[r2SCAN+rVV10] H6K2O6Ti (R-3, no. 148): Vzz at the K nucleus = 2.80 ×10²¹ V/m², η of the EFG at K = 0.00, size of the K NMR quadrupolar coupling CQ = 4.09 MHz, max. NQR freq. (K) = 2.04 MHz, Vzz at the Ti nucleus = -0.42 ×10²¹ V/m², η of the EFG at Ti = 0.00
[r2SCAN] AlBa2PPt6 (R-3m, no. 166): Vzz at the Ba nucleus = -6.44 ×10²¹ V/m², η of the EFG at Ba = 0.00, size of the Ba NMR quadrupolar coupling CQ = 36.7 MHz, max. NQR freq. (Ba) = 18.4 MHz, Vzz at the Al nucleus = -4.26 ×10²¹ V/m², η of the EFG at Al = 0.00
[r2SCAN] Ag4Ga3La2Zn (P-4m2, no. 115): Vzz at the La nucleus = 5.25 ×10²¹ V/m², η of the EFG at La = 0.00, size of the La NMR quadrupolar coupling CQ = 26.2 MHz, max. NQR freq. (La) = 5.61 MHz, Vzz at the Zn nucleus = -0.14 ×10²¹ V/m², η of the EFG at Zn = 0.00
[r2SCAN+U] perovskite CrErO3: Vzz at the Cr nucleus = 0.89 ×10²¹ V/m², η of the EFG at Cr = 0.46, size of the Cr NMR quadrupolar coupling CQ = 3.24 MHz, max. NQR freq. (Cr) = 1.68 MHz
[r2SCAN+rVV10] SSe3Sn2 (Pmn2_1, no. 31): Vzz at the S nucleus = -5.92 ×10²¹ V/m², η of the EFG at S = 0.11, size of the S NMR quadrupolar coupling CQ = 9.94 MHz, max. NQR freq. (S) = 4.98 MHz
[r2SCAN] GaHfSe (P4/nmm, no. 129): Vzz at the Ga nucleus = -11.6 ×10²¹ V/m², η of the EFG at Ga = 0.00, size of the Ga NMR quadrupolar coupling CQ = 47.8 MHz, max. NQR freq. (Ga) = 23.9 MHz, Vzz at the Hf nucleus = -4.03 ×10²¹ V/m², η of the EFG at Hf = 0.00
[r2SCAN] Ir4Sb3Sr2Zn (P-4m2, no. 115): Vzz at the Sr nucleus = 1.96 ×10²¹ V/m², η of the EFG at Sr = 0.29, size of the Sr NMR quadrupolar coupling CQ = 14.5 MHz, max. NQR freq. (Sr) = 2.40 MHz, Vzz at the Zn nucleus = 1.25 ×10²¹ V/m², η of the EFG at Zn = 0.00
[r2SCAN+U] Na2O5TiV (Cmc2_1, no. 36): Vzz at the Ti nucleus = 3.98 ×10²¹ V/m², η of the EFG at Ti = 0.03, size of the Ti NMR quadrupolar coupling CQ = 23.8 MHz, max. NQR freq. (Ti) = 5.10 MHz, Vzz at the V nucleus = 4.24 ×10²¹ V/m², η of the EFG at V = 0.29
[r2SCAN] Ge2Li4MgS7 (Cc, no. 9): Vzz at the Mg nucleus = 0.54 ×10²¹ V/m², η of the EFG at Mg = 0.25, size of the Mg NMR quadrupolar coupling CQ = 2.62 MHz, max. NQR freq. (Mg) = 0.776 MHz
[r2SCAN+rVV10] C14H12IN3O6 (P-1): Vzz at the I nucleus = 104 ×10²¹ V/m², η of the EFG at I = 0.09, size of the I NMR quadrupolar coupling CQ = 1731 MHz, max. NQR freq. (I) = 518 MHz
[r2SCAN] ScPt5Zn4 (P4/mmm): Vzz at the Sc nucleus = -3.45 ×10²¹ V/m², η of the EFG at Sc = 0.00, size of the Sc NMR quadrupolar coupling CQ = 18.4 MHz, max. NQR freq. (Sc) = 3.93 MHz
[r2SCAN] HfP4V6 (P-6m2, no. 187): Vzz at the Hf nucleus = -3.87 ×10²¹ V/m², η of the EFG at Hf = 0.00, size of the Hf NMR quadrupolar coupling CQ = 315 MHz, max. NQR freq. (Hf) = 67.5 MHz
[r2SCAN+rVV10] Ba5RhBr5 (C2/m): Vzz at the Rh nucleus = 18.2 ×10²¹ V/m², η of the EFG at Rh = 0.20
[r2SCAN+U] B2MoO6Sr (R-3, no. 148): Vzz at the O nucleus = -6.79 ×10²¹ V/m², η of the EFG at O = 0.87, size of the O NMR quadrupolar coupling CQ = 4.20 MHz, max. NQR freq. (O) = 1.14 MHz
[r2SCAN] GeNi4Si3Y2 (P-4m2, no. 115): Vzz at the Y nucleus = 3.02 ×10²¹ V/m², η of the EFG at Y = 0.22, Vzz at the Ge nucleus = -8.74 ×10²¹ V/m², η of the EFG at Ge = 0.00, size of the Ge NMR quadrupolar coupling CQ = 41.4 MHz, max. NQR freq. (Ge) = 6.91 MHz
[r2SCAN] Mg2AuZn (Cmcm): Vzz at the Mg nucleus = -1.26 ×10²¹ V/m², η of the EFG at Mg = 0.61, size of the Mg NMR quadrupolar coupling CQ = 6.08 MHz, max. NQR freq. (Mg) = 1.72 MHz, Vzz at the Zn nucleus = 6.35 ×10²¹ V/m², η of the EFG at Zn = 0.72
[r2SCAN] Ba3O6RbSb (R-3c, no. 167): Vzz at the O nucleus = 8.66 ×10²¹ V/m², η of the EFG at O = 0.20, size of the O NMR quadrupolar coupling CQ = 5.36 MHz, max. NQR freq. (O) = 1.59 MHz
[r2SCAN] HfInScZn (P4mm, no. 99): Vzz at the In nucleus = -9.58 ×10²¹ V/m², η of the EFG at In = 0.00, size of the In NMR quadrupolar coupling CQ = 179 MHz, max. NQR freq. (In) = 29.8 MHz
[r2SCAN] LaP2Rh (R-3m, no. 166): Vzz at the La nucleus = 5.00 ×10²¹ V/m², η of the EFG at La = 0.00, size of the La NMR quadrupolar coupling CQ = 24.9 MHz, max. NQR freq. (La) = 5.34 MHz, Vzz at the Rh nucleus = -0.86 ×10²¹ V/m², η of the EFG at Rh = 0.00
[r2SCAN+rVV10] H6NO2P (Cmme, no. 67): Vzz at the N nucleus = -0.037 ×10²¹ V/m², η of the EFG at N = 0.67, size of the N NMR quadrupolar coupling CQ = 0.018 MHz, max. NQR freq. (N) = 0.017 MHz, Vzz at the P nucleus = 0.70 ×10²¹ V/m², η of the EFG at P = 0.62
[r2SCAN] Al8Cu4Tb (I4/mmm, no. 139): Vzz at the Cu nucleus = -2.15 ×10²¹ V/m², η of the EFG at Cu = 0.62, size of the Cu NMR quadrupolar coupling CQ = 11.4 MHz, max. NQR freq. (Cu) = 6.08 MHz
[r2SCAN] AuLaZn (P6_3/mmc, no. 194): Vzz at the La nucleus = 2.98 ×10²¹ V/m², η of the EFG at La = 0.00, size of the La NMR quadrupolar coupling CQ = 14.8 MHz, max. NQR freq. (La) = 3.18 MHz, Vzz at the Zn nucleus = 10.6 ×10²¹ V/m², η of the EFG at Zn = 0.00
[r2SCAN] Sr2PaN3 (Fddd): Vzz at the Pa nucleus = 31.3 ×10²¹ V/m², η of the EFG at Pa = 0.09
[r2SCAN] Al3Y2Zn5 (Ibam, no. 72): Vzz at the Y nucleus = 3.87 ×10²¹ V/m², η of the EFG at Y = 0.00